First-principles data

Calculations on the elementary step CH₃C(C)CHC(C)CH₃* + O* → CH₃C(C)CHC(C)CH₂* + OH* on Ru(0001) with harmonic transition-state theory on optB88-vdW//rev-vdW-DF2 (remark: the same calculation in rev-vdW-DF2 missed its lab check on barriers; the barrier may be too low, as DFT didn't follow the whole path) yield a log10 of the forward rate constant in site⁻¹ s⁻¹ at 200 °C and unit coverages of -3.0, a log10 of the forward rate constant in site⁻¹ s⁻¹ at 300 °C and unit coverages of -0.2, a log10 of the forward rate constant in site⁻¹ s⁻¹ at 400 °C and unit coverages of 1.8 and a 300 °C reverse rate constant per site at unit coverages, log10(k/s⁻¹) of 7.5.
With harmonic transition-state theory on rev-vdW-DF2, we obtain for splitting of chemisorbed AlH(CH₃)₂Cl into adsorbed AlH(CH₃)₂ and a chlorine adatom on Al-terminated Al₃Ti(110) (remark: this method missed its lab check on barriers) a log10 of the rate constant of the forward reaction in s⁻¹ at 200 °C of 10.6, a log10 of the rate constant of the forward reaction in s⁻¹ at 300 °C of 10.9, a log10 of the rate constant of the forward reaction in s⁻¹ at 400 °C of 11.2 and a 300 °C reverse rate constant per site at unit coverages, log10(k/s⁻¹) of 11.6.
Calculations on the surface step Ir(CF₃C(O)CC(CF₃)O)(CO)₂* → Ir(CO)₂* + CF₃C(O)CC(CF₃)O* on the Ir(111) surface with harmonic transition-state theory on RPBE//rev-vdW-DF2 (remark: the barrier may be far too high, as the path may not begin at the reactant's lowest pose) yield a log10 of the rate constant of the forward reaction in s⁻¹ at 200 °C of 9.5, a log10 of the rate constant of the forward reaction in s⁻¹ at 300 °C of 10.2, a log10 of the rate constant of the forward reaction in s⁻¹ at 400 °C of 10.7 and a 300 °C reverse rate constant per site at unit coverages, log10(k/s⁻¹) of 5.5.
Calculations on the dissociation of adsorbed CH₂ into adsorbed CH and H on the Al/Co-terminated CoAl(110) surface with harmonic transition-state theory on rev-vdW-DF2 (remark: this method missed its lab check on barriers) yield a log10 of the rate constant of the forward reaction in s⁻¹ at 200 °C of 12.9, a log10 of the rate constant of the forward reaction in s⁻¹ at 300 °C of 12.9, a log10 of the rate constant of the forward reaction in s⁻¹ at 400 °C of 13.0 and a 300 °C reverse rate constant per site at unit coverages, log10(k/s⁻¹) of 7.0.
Calculations on the reaction MoO(OH)Cl2* → MoO2Cl2* + H* on Si-terminated Mo3Si(110) with harmonic transition-state theory on r²SCAN+rVV10//rev-vdW-DF2 (remark: the same calculation in rev-vdW-DF2 missed its lab check on barriers) yield a log10 of the rate constant of the forward reaction in s⁻¹ at 200 °C of 0.7, a log10 of the rate constant of the forward reaction in s⁻¹ at 300 °C of 2.9, a log10 of the rate constant of the forward reaction in s⁻¹ at 400 °C of 4.4 and a 300 °C reverse rate constant per site at unit coverages, log10(k/s⁻¹) of 3.1.
Calculations on the reaction OH* → H* + O* on Si-terminated tetragonal MoSi2(112) precovered with 7.3 O per nm² (1.24 nm² cell) with harmonic transition-state theory on rev-vdW-DF2 (remark: this method missed its lab check on clean surfaces' barriers; the surface itself rearranges; the layer rearranges into a lower form than its reference; the layer has a lower arrangement that the search missed; counts from the reactant's rearranged layer; may include a further rebuilding of the surface) yield a log10 of the rate constant of the forward reaction in s⁻¹ at 200 °C of 10.0, a log10 of the rate constant of the forward reaction in s⁻¹ at 300 °C of 10.5, a log10 of the rate constant of the forward reaction in s⁻¹ at 400 °C of 10.9 and a 300 °C reverse rate constant per site at unit coverages, log10(k/s⁻¹) of -0.2.
With harmonic transition-state theory on r²SCAN+rVV10//rev-vdW-DF2, we obtain for the reaction O2* → 2 O* on Sc/Si-terminated ScSi(010) (axes c < a < b) (remark: the same calculation in rev-vdW-DF2 missed its lab check on barriers; the program warned about an electronic state; it probably has a faster way to split) a log10 of the rate constant of the forward reaction in s⁻¹ at 200 °C of 9.5, a log10 of the rate constant of the forward reaction in s⁻¹ at 300 °C of 10.1, a log10 of the rate constant of the forward reaction in s⁻¹ at 400 °C of 10.5, a 300 °C reverse rate constant per site at unit coverages, log10(k/s⁻¹) of -25.4 and a log10 of the fraction of gas-phase collisions with the surface that lead to reaction at 300 °C of 0.0.
With harmonic transition-state theory on rev-vdW-DF2, we obtain for the surface step SiF(ads) → F(ads) + Si(ads) on Mo₅Si₃(110) with Si termination (remark: this method missed its lab check on barriers; the saddle has no imaginary mode on a rigid slab) a log10 of the rate constant of the forward reaction in s⁻¹ at 200 °C of 1.1, a log10 of the rate constant of the forward reaction in s⁻¹ at 300 °C of 3.1, a log10 of the rate constant of the forward reaction in s⁻¹ at 400 °C of 4.5 and a 300 °C reverse rate constant per site at unit coverages, log10(k/s⁻¹) of 7.5.